Calculated properties

| Formula | Symmetry | Functional | Result |
|---|---|---|---|
| Cd₃HgTe₄ | P4̄3m | r²SCAN shifted to the HSE06 gap + SOC | α_direct at λ = 589 nm 8.3 per μm; ideal solar cell efficiency η (thickness L = 0.5 μm, direct absorption) 26.1 % |
| RaY2Si2S8 | Cc | DFT-r2SCAN | atomic volume 24 A^3/atom |